interstitial molecular O₂ in amorphous indium zinc oxide (In:Zn = 1:2), at a site beside a void where it rests at charge 0 as a triplet O2 molecule, with O bonded to no metal, and O bonded to no metal, Fermi level at the conduction band minimum, against O2 gas by DD-PBE0 (remark: a learned potential made the glass; not checked against measurements, and a related check on crystals missed; without dispersion; one site in one model) -> formation energy (charge 0) 1.25 eV, formation energy (charge -1) 0.41 eV, formation energy (charge -2) -0.61 eV
wurtzite Al0.75Sc0.25N with Lu on 12.5% of the cation sites, stress-free, one quasi-random Al30Sc12Lu6N48 cell by DFT (PBEsol) -> static permittivity perpendicular to c (at fixed strain) 10.14, static permittivity along c (at fixed strain) 14.81